Calculated properties

Co3Si (P63/mmc), W at the Co position (WCo), 1 in 18 | HSE | energy of substitution 0.1 eV
CuNiSi2Zr (I-4m2), (100) slab, 7.4 Å film | r²SCAN | WF 4.5 eV
AsCaLaSe (R3m), (11-20) slab, 6.4 Å film | optB88-vdW | VBM depth below vacuum 3.6 eV
CO2Ti6 (Pnnm), (001) slab, 8.9 Å film | r2SCAN+D3(BJ)-ATM (remark: doubtful: it includes the strain energy of another functional's geometry) | surface energy per unit area 2.3 J m-2
orthorhombic BaGe2, Si at the Ge position (SiGe) (site 1 of 3), 1 in 32 | r²SCAN | energy of substitution 0.3 eV
Cd2EuSb2 (P-3m1), (0001) slab, 7.4 Å film | GGA-PBEsol | average nearest-neighbor distance 2.861 Å | z_max − z_min of the slab's atomic positions 4.732 Å | minimum nearest-neighbour distance 2.747 Å
Pt7Sn3 (C2/m), (100) slab, 15.2 Å film | r2SCAN+SOC | density of electronic states g(E) within roughly 0.2 eV on either side of the Fermi level 0.340 states/eV per atom
BaNa2Se4Si (I-42m) | GGA-PBEsol | hole eff. mass (directional harmonic avg.) 0.962 mₑ | second-order elastic constant C11 58.28 GPa | second-order elastic constant C12 17.11 GPa | second-order elastic constant C13 17.52 GPa | second-order elastic constant C33 46.45 GPa